When Ba3SrRu2O9 (space group #164) is calculated with DFT-r2SCAN, the vib. free energy (50 K) is 54 meV atom⁻¹, the vib. free energy (100 K) is 51 meV atom⁻¹, the vib. free energy (200 K) is 37 meV atom⁻¹, the vib. free energy (298 K) is 15 meV atom⁻¹, the vib. free energy (600 K) is -91 meV atom⁻¹ and the vib. free energy (1000 K) is -289 meV atom⁻¹.